Simulation summary

crystal; space group; system; theory; remark; formation energy [eV/atom]
ZrTiTa2V4Ge4; Pmm2; 1 + 1 superlattice; RPA@r²SCAN; -; -0.55
Ge2SeTe; Pm; -; r²SCAN+rVV10; -; -0.07
Hg2SnGeAs2P2; P-4; 2 + 2 superlattice; vdW-DF2; doubtful: it includes the strain energy of another functional's geometry; 0.17
CdTeSe2; C2/m; -; SevenNet-0 (machine-learned potential); -; -0.23
AgCu2; Cmcm; -; BEEF-vdW; doubtful: it includes the strain energy of another functional's geometry; 0.12
Fe2CoNi; Pmmm; -; DFT (PBEsol); -; 0.00
Sc4Hf2TlIn; P4/mmm; 2 + 2 superlattice; DFT (PBEsol); -; -0.22
Hf2RuRh; P4/mmm; 3 + 3 superlattice; PET-OMat-S (machine-learned potential); -; -0.81
Rh3Ir; I4/mmm; -; DFT (PBEsol); -; -0.02
Ca4NiCo3; Pmm2; -; DFT (PBEsol); -; 0.14
GaBiS; C2/m; -; r²SCAN+D3(BJ); -; -0.45
Ni4In3Sn3; P2/m; 1 + 1 superlattice; PET-OMat-S (machine-learned potential); -; -0.13
NbAl; P4/mmm; -; DFT (PBEsol); -; -0.28
CaZnOS; P63mc; -; SevenNet-0 (machine-learned potential); -; -1.89
TiNbPd4Al2; P-6m2; 1 + 1 superlattice; DFT (PBEsol); -; -0.60
LuScMn2Ru2Ge4; C222; -; DFT (r2SCAN); -; -0.59
La2Co2Si3Ge3; Pmn2_1; 2 + 2 superlattice; DFT (PBEsol); -; -0.72
Ru2Si; Pnma; -; DFT (PBEsol); -; -0.43
Pd2Pt2NiCu3; P4mm; 1 + 1 superlattice; DFT (r2SCAN); -; -0.12
Ca2Al2Ga2SnGe; Cmmm; 1 + 1 superlattice; vdW-DF2; -; -0.24
Te2Se; -; nanosheet; DFT (LDA); -; 0.11
ordered Zn0.5Cd0.5As2; F222; 1 + 1 superlattice; DFT (r2SCAN); -; -0.15
Mo6AlPt; P-4m2; 2 + 2 superlattice; DFT (PBEsol); -; -0.17
Sr2Ag2Bi2Se3S3; P-1; 2 + 2 superlattice; r²SCAN+D3(BJ); doubtful: it includes the strain energy of another functional's geometry; -1.02
ordered ZnGa0.5Al0.5; C2/m; -; MACE-MPA-0 (machine-learned potential); doubtful: it relaxed to a cell whose proportions differ from the given one's by over 8%; 0.03
NbVRu4Zn2; P4/mmm; 1 + 1 superlattice; DFT (PBEsol); -; -0.21
Ta2V; P4/mmm; -; PET-OMAD-S (machine-learned potential); -; 0.02
CrMnAsP; Pm; 1 + 1 superlattice; SevenNet-0 (machine-learned potential); -; -0.44
ordered Ta0.5Nb0.5; R-3m; -; DFT (LDA); doubtful: it includes the strain energy of another functional's geometry; 0.17
NiC; Cmcm; -; RPA@r²SCAN; -; 0.62
ordered MoAs0.5P0.5; Pmm2; 2 + 2 superlattice; MACE-MPA-0 (machine-learned potential); -; -0.42
TaTiIr10; Pmmm; 1 + 1 superlattice; DFT (r2SCAN); -; -0.48